First-principles data

Co2 Ni3 in I4/mmm by DFT-PBEsol → elastic constant C13 177.5 GPa, elastic constant C33 345.6 GPa, elastic constant C44 164.4 GPa, largest spin moment on one atom 1.721 μB, Poisson's ratio (Hill average) 0.279, longitudinal speed of sound in a polycrystal 6.528 km/s
Ag2CuAl in P4mm by DFT-PBEsol → elastic constant C13 117.7 GPa, elastic constant C33 133.4 GPa, elastic constant C44 74.11 GPa, Poisson's ratio (Hill average) 0.364, longitudinal speed of sound in a polycrystal 4.510 km/s, transverse speed of sound in a polycrystal 2.082 km/s
ordered PbS0.2Te0.8 in R-3m by DFT-PBEsol → elastic constant C13 36.87 GPa, elastic constant C33 66.73 GPa, elastic constant C44 45.97 GPa, Poisson's ratio (Hill average) 0.256, longitudinal speed of sound in a polycrystal 3.190 km/s, transverse speed of sound in a polycrystal 1.827 km/s
Fe3 Mg2 P1 in R-3m by DFT-PBEsol (remark: not the ground state) → elastic constant C13 73.47 GPa, elastic constant C33 290.4 GPa, elastic constant C44 79.84 GPa, largest spin moment on one atom 1.632 μB, Poisson's ratio (Hill average) 0.240
Ge1 Hf1 O4 in P-42_1m by DFT-PBEsol → elastic constant C13 152.8 GPa, elastic constant C33 470.8 GPa, elastic constant C44 114.5 GPa, Poisson's ratio (Hill average) 0.279, longitudinal speed of sound in a polycrystal 6.814 km/s, transverse speed of sound in a polycrystal 3.774 km/s
Ni1 Ru1 Sb2 Ti2 in I-42d by DFT-PBEsol → elastic constant C13 106.1 GPa, elastic constant C33 237.3 GPa, elastic constant C44 66.85 GPa, Poisson's ratio (Hill average) 0.308, longitudinal speed of sound in a polycrystal 5.550 km/s, transverse speed of sound in a polycrystal 2.926 km/s
Co4Pd3 in P3m1 by DFT-PBEsol → elastic constant C13 135.7 GPa, elastic constant C33 379.4 GPa, elastic constant C44 69.93 GPa, largest spin moment on one atom 1.975 μB, Poisson's ratio (Hill average) 0.321
FeCoPt4Ni4 in P4mm by DFT-PBEsol → elastic constant C13 197.9 GPa, elastic constant C33 305.8 GPa, elastic constant C44 136.2 GPa, largest spin moment on one atom 2.791 μB, Poisson's ratio (Hill average) 0.312, longitudinal speed of sound in a polycrystal 5.076 km/s
S1 Se2 Te1 Zn4 in R3m by DFT-PBEsol → elastic constant C13 37.17 GPa, elastic constant C33 116.7 GPa, elastic constant C44 24.25 GPa, Poisson's ratio (Hill average) 0.304, longitudinal speed of sound in a polycrystal 4.368 km/s, transverse speed of sound in a polycrystal 2.319 km/s
Fe1 Pd4 in I4/m by DFT-PBEsol → elastic constant C13 173.7 GPa, elastic constant C33 247.7 GPa, elastic constant C44 104.1 GPa, highest zone-centre vibration of the computed cell 217.5 cm⁻¹, largest spin moment on one atom 3.301 μB, Poisson's ratio (Hill average) 0.341
Co5 Fe1 Ni2 in I4/mmm by DFT-PBEsol → elastic constant C13 183.5 GPa, elastic constant C33 321.4 GPa, elastic constant C44 154.2 GPa, largest spin moment on one atom 2.506 μB, Poisson's ratio (Hill average) 0.299, longitudinal speed of sound in a polycrystal 6.379 km/s
Co7 Ir1 Rh6 in P3m1 by DFT-PBEsol → elastic constant C13 153.6 GPa, elastic constant C33 446.8 GPa, elastic constant C44 101.1 GPa, largest spin moment on one atom 1.814 μB, Poisson's ratio (Hill average) 0.291
Hf1 N1 Zr2 in R-3m by DFT-PBEsol → elastic constant C13 70.55 GPa, elastic constant C33 260.0 GPa, elastic constant C44 35.46 GPa, Poisson's ratio (Hill average) 0.311, longitudinal speed of sound in a polycrystal 4.969 km/s, transverse speed of sound in a polycrystal 2.600 km/s
H1 K2 Rb1 Te1 in P4/mmm by DFT-PBEsol → elastic constant C13 5.09 GPa, elastic constant C33 36.71 GPa, elastic constant C44 9.10 GPa, Poisson's ratio (Hill average) 0.205
Bi2 Ca1 S4 in R-3m by rVV10 → elastic constant C13 24.66 GPa, elastic constant C33 48.67 GPa, elastic constant C44 23.16 GPa, Poisson's ratio (Hill average) 0.254
Mn3 Pt1 Rh2 in P-3m1 by DFT (r2SCAN) → elastic constant C13 116.0 GPa, elastic constant C33 320.7 GPa, elastic constant C44 76.05 GPa, largest spin moment on one atom 3.968 μB, Poisson's ratio (Hill average) 0.301, longitudinal speed of sound in a polycrystal 5.173 km/s
Au1 Sb1 Sn2 in R3m by DFT-PBEsol → elastic constant C13 62.42 GPa, elastic constant C33 90.74 GPa, elastic constant C44 22.94 GPa, Poisson's ratio (Hill average) 0.399, longitudinal speed of sound in a polycrystal 3.081 km/s, transverse speed of sound in a polycrystal 1.265 km/s
SrHOI in P63mc by DFT-PBEsol → elastic constant C13 16.29 GPa, elastic constant C33 63.63 GPa, elastic constant C44 7.96 GPa, Poisson's ratio (Hill average) 0.324, longitudinal speed of sound in a polycrystal 3.436 km/s, transverse speed of sound in a polycrystal 1.754 km/s
Br5 Cs2 I1 Ti1 in I4mm by DFT-PBEsol → elastic constant C13 8.26 GPa, elastic constant C33 15.79 GPa, elastic constant C44 7.70 GPa, Poisson's ratio (Hill average) 0.271, longitudinal speed of sound in a polycrystal 2.066 km/s, transverse speed of sound in a polycrystal 1.158 km/s
Fe4 Mn3 in I4mm by DFT-PBEsol (remark: doubtful) → elastic constant C13 127.1 GPa, elastic constant C33 303.1 GPa, elastic constant C44 174.4 GPa, largest spin moment on one atom 1.723 μB, Poisson's ratio (Hill average) 0.225, longitudinal speed of sound in a polycrystal 6.717 km/s
In2 Pd1 Zr1 in P4/mmm by DFT-PBEsol → elastic constant C13 105.0 GPa, elastic constant C33 145.7 GPa, elastic constant C44 78.07 GPa, Poisson's ratio (Hill average) 0.325, longitudinal speed of sound in a polycrystal 4.432 km/s, transverse speed of sound in a polycrystal 2.258 km/s
Fe1 Mg2 O6 Ta1 in R3 by DFT-PBEsol (remark: not the ground state) → elastic constant C13 98.73 GPa, elastic constant C33 256.8 GPa, elastic constant C44 66.14 GPa, largest spin moment on one atom 3.815 μB, Poisson's ratio (Hill average) 0.302
ScFe6Ge4 in R-3m by DFT-PBEsol (remark: not the ground state) → elastic constant C13 84.33 GPa, elastic constant C33 280.8 GPa, elastic constant C44 56.68 GPa, largest spin moment on one atom 1.730 μB, Poisson's ratio (Hill average) 0.294, longitudinal speed of sound in a polycrystal 5.739 km/s
Au1 Cu1 Zr1 in P-6m2 by DFT-PBEsol → elastic constant C13 103.8 GPa, elastic constant C33 186.3 GPa, elastic constant C44 49.02 GPa, Poisson's ratio (Hill average) 0.340, longitudinal speed of sound in a polycrystal 4.356 km/s, transverse speed of sound in a polycrystal 2.148 km/s
Ba4CaTe5 in R-3m by DFT-PBEsol → elastic constant C13 25.67 GPa, elastic constant C33 50.37 GPa, elastic constant C44 27.46 GPa, Poisson's ratio (Hill average) 0.266, longitudinal speed of sound in a polycrystal 3.362 km/s, transverse speed of sound in a polycrystal 1.897 km/s
YZrCo2 in P4/mmm by DFT-PBEsol → elastic constant C13 82.94 GPa, elastic constant C33 202.0 GPa, elastic constant C44 35.73 GPa, largest spin moment on one atom 0.624 μB, Poisson's ratio (Hill average) 0.328, longitudinal speed of sound in a polycrystal 4.825 km/s
Br4 Cu1 Ga1 in I-4 by DFT-PBEsol → elastic constant C13 8.81 GPa, elastic constant C33 21.45 GPa, elastic constant C44 10.93 GPa, Poisson's ratio (Hill average) 0.191
Fe7 Si1 in I4/mmm by DFT-PBEsol → elastic constant C13 175.3 GPa, elastic constant C33 312.7 GPa, elastic constant C44 158.9 GPa, largest spin moment on one atom 2.290 μB, Poisson's ratio (Hill average) 0.286, longitudinal speed of sound in a polycrystal 6.616 km/s
Co1 Si2 W1 Zr1 in I-4m2 by DFT-PBEsol → elastic constant C13 155.6 GPa, elastic constant C33 300.6 GPa, elastic constant C44 48.26 GPa, largest spin moment on one atom 0.875 μB, Poisson's ratio (Hill average) 0.373, longitudinal speed of sound in a polycrystal 5.500 km/s
Fe4IrAl5 in P4/mmm by DFT-PBEsol → elastic constant C13 147.9 GPa, elastic constant C33 308.3 GPa, elastic constant C44 148.3 GPa, largest spin moment on one atom 0.771 μB, Poisson's ratio (Hill average) 0.256, longitudinal speed of sound in a polycrystal 6.814 km/s
Al1 S2 Sn1 in R-3m by DFT-PBEsol → elastic constant C13 19.46 GPa, elastic constant C33 227.6 GPa, elastic constant C44 8.64 GPa, Poisson's ratio (Hill average) 0.329
Se2 Sn1 Zn1 in P6_3mc by rVV10 → elastic constant C13 12.54 GPa, elastic constant C33 35.85 GPa, elastic constant C44 5.00 GPa, Poisson's ratio (Hill average) 0.320